Calculated properties

Q: What does r2SCAN+U give for Ca4NiO5 (space group C2/m, no. 12) (remark: the magnetic order is undecided)?
A: The maximum local magnetic moment is 1.72 μB, the saturation magnetisation μ_0M_s is 0.18 T and the energy of the lowest non-ferromagnetic order relative to the ferromagnetic state is 0.0 meV per magnetic atom.

Task: estimate the r2SCAN+rVV10 result for TaMoSe4 (space group Pmmn).
Answer: formation energy per atom -0.84 eV atom⁻¹

Task: estimate the r2SCAN+rVV10 result for Nb2Te5Zn2 (space group Fdd2, no. 43).
Answer: formation energy per atom -0.47 eV atom⁻¹

Q: What does r2SCAN+rVV10 give for AlMoO3(PO4) (space group P21/c)?
A: The volume is 13.0 Å³ per atom.